a (10-12) grain boundary in ruthenium with sulfur occupying interstitial position 2 was studied in r2SCAN, where its segregation energy per defect equals -1.74 eV, its boundary energy equals -0.617 J/m², its excess volume equals 0.768 Å and its specific resistance equals 0.83 fΩ m². the selenium impurity in a cavity of the amorphous Pt<sub>0.50</sub>Si<sub>0.50</sub> overlayer at its contact with the silicon substrate (site 1, neighbouring 5 Pt and 5 Si, sample 3) was studied in PET-MAD (a learned potential, unrelaxed), where its segregation energy from the bulk equals 3.04 eV. the formation of H<sub>3</sub>Sn–Al(CH<sub>3</sub>)–F by insertion of Al(CH<sub>3</sub>) into H<sub>3</sub>Sn–F was studied in MP2 (Psi4), where its binding energy of the complex equals 29.70 kJ/mol and its reaction energy equals -293.47 kJ/mol. oxygen on W(110) at +3% strain was studied in the mean of r2SCAN and BEEF-vdW, where its O adsorption energy at 1/4 ML equals -4.23 eV, its O adsorption energy from 1/4 to 1/2 ML equals -4.18 eV, its O adsorption energy from 1/2 to 1 ML equals -3.66 eV, its upright O vibration at 1/4 ML equals 483 cm⁻¹ and its energy of swapping the top two layers under oxygen equals 0.00 eV/atom. Within r2SCAN (our DFT code, unrelaxed), the As-doped a-Ti<sub>0.33</sub>Si<sub>0.67</sub>/Si contact (sample 2, dopant on Si site 1 in plane 2, with 4 Si neighbors) is found to have a segregation energy from the bulk of -0.597 eV and a shift of the electron barrier of -0.427 eV. a Σ13(320) boundary in molybdenum with two carbon atoms occupying interstices 1 and 2 and a third replacing the host atom at the tight site was studied in PET-MAD (a learned potential), where its segregation energy per defect equals -1.57 eV, its boundary energy equals -0.419 J/m² and its excess volume equals 0.518 Å. Within PET-MAD (a learned potential), a Σ19(116) grain boundary in Ir (second configuration) with a vacancy at the tight site is found to have a segregation energy per defect of -1.32 eV, a boundary energy of 1.73 J/m² and an excess volume of 0.279 Å. O<sub>2</sub> on Mo(110) at an oxygen coverage of 1/4 ML was studied in BEEF-vdW (Quantum ESPRESSO), where its O2 dissociation barrier equals 0.00 eV, its O2 dissociative adsorption energy equals -7.21 eV and its work function before O2 arrives equals 5.07 eV.